| Formula | Symmetry | Case | Functional | Electron affinity [eV] |
|---|---|---|---|---|
| (100)-oriented CaFe2O4-type O₄SrY₂ surface | - | outermost layer half a layer of Sr, subsurface O, from the bulk band edges | DFT-HSE06 | -0.81 |
| (112̄0)-oriented rhombohedral AlCr₃S₈V surface | #160 | outermost layer half a layer of Cr₂S₄, subsurface AlCrVS₄, from the bulk band edges | DFT-HSE06 | 5.05 |
| (100)-oriented monoclinic Al₃B₄EuO₁₂ surface | #5 | outermost layer O, subsurface half a layer of O, AlB, half a layer of O and O, from the bulk band edges | DFT-HSE06 | 5.16 |
| (101)-oriented tetragonal Cu₂GaInSe₄ surface | #82 | outermost layer Cu, subsurface Se and Cu, from the bulk band edges | DFT-r2SCAN | 4.76 |
| (110)-oriented monoclinic Ag₂GeHgSTe₃ surface | #8 | outermost layer half a layer of Te, subsurface Ag, from the bulk band edges | r2SCAN+rVV10 | 5.15 |
| (1̄11)-oriented triclinic CuP₁₀ surface | #2 | outermost layer P, subsurface 2 Cu, from the bulk band edges | DFT-HSE06 | 3.62 |
| (110)-oriented orthorhombic GeO₁₆Sn₇ surface | #71 | outermost layer 4 O, subsurface Sn₃Ge, from the bulk band edges | DFT-HSE06 | 6.37 |
| (110)-oriented monoclinic P₂Pd surface | #15 | outermost layer half a layer of P, subsurface P and Pd, from the bulk band edges | DFT-r2SCAN | 5.04 |
| (110)-oriented tetragonal Br₁₀O₄Pb₉ surface | #85 | outermost layer half a layer of Br, subsurface PbBr, from the bulk band edges | DFT-HSE06 | 3.45 |
| (201̄)-oriented monoclinic Ag₂Ga₂SSe₃ surface | #5 | outermost layer Se, subsurface Ga, from the bulk band edges | DFT-r2SCAN | 4.76 |
| (11̄0)-oriented triclinic O₇P₂Sn surface | #2 | outermost layer O, subsurface O and PO, from the bulk band edges | DFT-r2SCAN | 4.49 |
| (001)-oriented triclinic Ba₂O₁₀P₂U surface | #2 | outermost layer P, subsurface O, from the bulk band edges | DFT-HSE06 | 4.60 |
| YTi2O5 | Pmmn | (021) surface, ending in O (out of TiO) over O, Ti (out of TiO) and O, from the bulk band edges | DFT-r2SCAN | 4.62 |
| (111̄)-oriented monoclinic As₃PSi₂Zn₂ surface | #5 | outermost layer ZnSiAsP, subsurface SiAs, from the bulk band edges | DFT-r2SCAN | 3.88 |
| (001)-oriented orthorhombic Br₃CsCu surface | #20 | outermost layer CsBr, subsurface Br, from the bulk band edges | r2SCAN+rVV10 | 4.96 |
| (101̄0)-oriented trigonal KNaTeO₃·3H₂O surface | #159 | outermost layer 2 O, subsurface H, from the bulk band edges | DFT-r2SCAN | 0.70 |
| (101̄0)-oriented hexagonal Nb₃S₆Y surface | #193 | outermost layer NbS₂, subsurface YNbS₂, from the bulk band edges | DFT-HSE06 | 3.58 |
| (110)-oriented monoclinic Ga₂MgO₈V₃ surface | #12 | outermost layer Ga, subsurface 4 O, from the bulk band edges | DFT-r2SCAN | 4.23 |
| (110)-oriented monoclinic Ag₂Al₂Se₃Te surface | #5 | outermost layer Ag, subsurface Se, from the bulk band edges | DFT-HSE06 | 3.71 |
| (001)-oriented monoclinic K₂NaO₃Tl surface | #14 | outermost layer 2 O, subsurface NaTl, from the bulk band edges | DFT-HSE06 | 2.68 |
| MnPO4 | Pnma | (110) surface, ending in O over O and P, from the bulk band edges | r2SCAN+U | 7.45 |
| (111̄)-oriented monoclinic AlCuSSe surface | #9 | outermost layer Cu, subsurface S, from the bulk band edges | DFT-HSE06 | 3.28 |
| (110)-oriented cubic AlPtTa surface | #216 | outermost layer AlPtTa, subsurface AlPtTa, from the bulk band edges | DFT-HSE06 | 3.84 |
| CaAl2Ge2O8 | P-3 | (10-11) surface, ending in O over Al, from the bulk band edges | DFT-HSE06 | 3.29 |
| (100)-oriented monoclinic Cu₃O₁₁V₂ surface | #12 | outermost layer O, subsurface 2 O and O, from the bulk band edges | DFT-HSE06 | 7.00 |
| (101)-oriented orthorhombic B₂CaO₄ surface | #60 | outermost layer half a layer of O, subsurface BO, O, BO, 2 Ca, BO, O, BO and 2 O, from the bulk band edges | DFT-r2SCAN | 1.35 |
| (110)-oriented wurtzite-derived MoN₄Zn₃ surface | - | outermost layer Zn, subsurface N and Zn, from the bulk band edges | DFT-HSE06 | 2.73 |
| (001)-oriented tetragonal InIr₂Nb₂Sb surface | #122 | outermost layer Nb₂InSb, subsurface 2 Ir, from the bulk band edges | DFT-HSE06 | 3.61 |
| (111̄)-oriented monoclinic P₂Sr surface | #14 | outermost layer P, subsurface P and Sr, from the bulk band edges | DFT-HSE06 | 2.38 |
| (100)-oriented monoclinic Al₂Ge₂O₇ surface | #14 | outermost layer O, subsurface Al, from the bulk band edges | DFT-r2SCAN | 4.72 |
| Mg2SnGeP4 | I-4 | (101) surface, ending in half a plane of P over Mg, from the bulk band edges | DFT-r2SCAN | 3.72 |
| (001)-oriented monoclinic Ba₄C₄F₂MgN₈ surface | #14 | outermost layer N (out of BaN₂), subsurface C, BaN and MgF₂, from the bulk band edges | DFT-r2SCAN | 0.84 |